Formula & System & Theory & Remark & Smallest of the three pseudocubic lattice parameters [Å] & Intermediate pseudocubic lattice constant [Å] & Longest pseudocubic axis [Å] \\
\hline
HfO$_2$, tetragonal, S.G. P42/nmc, 12.5% of cation sites occupied by Ce & clamped to the polar phase's (001) plane at +2% biaxial strain, in its own lowest orientation, one quasi-random Hf28Ce4O64 cell & r2SCAN+rVV10 & not checked against measurements; the tetragonal cell is distorted, and is tetragonal only on average & 5.144 & 5.174 & 5.378 \\
non-polar orthorhombic (Pbcn) HfO2 with Si on 6.25% of the cation sites & clamped to the polar phase's (001) plane at -3% biaxial strain, in its own lowest orientation, one quasi-random Hf30Si2O64 cell & r²SCAN & not checked against measurements & 4.847 & 5.139 & 5.694 \\